Formula, System, Method, Remark, Oxygen-17 quadrupolar coupling C_Q [MHz]
reduced-density amorphous InGaZnO4 (ρ = 4.75 g cm⁻³), "O atom (bonded to 2 Ga and 1 Zn; 2.67 Å from the defect) at interstitial H (charge +1; as a hydroxyl; nearest metals In at 2.6 Å, In at 2.6 Å, Ga at 2.8 Å, Zn at 3.4 Å and In at 3.5 Å)", LAK on r²SCAN geometries, such values missed their lab check; a learned potential made the glass, 4.83